DFT results

Task: estimate the HSE06 result for the (110) surface of Fe4Pt3Ni [P4/mmm] (5.6 Å film).
Answer: net spin moment 1.92 Bohr magnetons per atom

Q: What does HSE06 give for a (100) slab of CoLaSb2 [P4/nmm] (10.9 Å film)?
A: The net spin moment is 0.48 Bohr magnetons per atom.